First-principles data

crystal, space group, case, method, result
BiSb3Si6S18, #143, -, DFT-r2SCAN, orientationally averaged effective hole mass (harmonic average) 1.685 m_e
intermetallic Sc4Ag2CuAl, #166, -, r2SCAN+D3(BJ)+SOC, electronic DOS in a window of about ±0.4 eV centered on the Fermi energy 0.752 states/eV per atom
intermetallic SrAl, #194, "(10-10) slab, 7.7 Å thick", DFT-HSE06, electronic DOS in a window of about ±0.2 eV centered on the Fermi energy 0.964 states/eV per atom
ytterbium ruthenium germanide (YbRu2Ge2), #139, "point defect V_Yb^{0}, simulation box of 25 atoms", AM05, electronic DOS in a window of about ±0.4 eV centered on the Fermi energy 0.597 states/eV per atom